DFT results

r²SCAN run on Ga3MnSc2 (Fmmm) finished: magnetic moment = 0.00 μ_B/atom
r²SCAN run on RhIrB (Fdd2) finished: Js = 0.085 T, spin polarization of the density of states at the Fermi level = -7 %
r2SCAN+U run on TiNiZnO4 (Imma) finished: hole effective mass along the a axis = 0.96 m₀, hole effective mass along [001] = 21 m₀, effective mass of holes in the b direction = 44 m₀
r²SCAN run on NiLaCa (Cmcm) finished: principal EFG component Vzz at the Ca site = -1.32 ×10²¹ V/m², Ca-site field-gradient asymmetry parameter = 0.75, size of the Ca NMR quadrupolar coupling CQ = 1.30 MHz, highest zero-field quadrupole resonance frequency of the Ca nuclei = 0.261 MHz, principal EFG component Vzz at the La site = 4.50 ×10²¹ V/m², La-site field-gradient asymmetry parameter = 0.19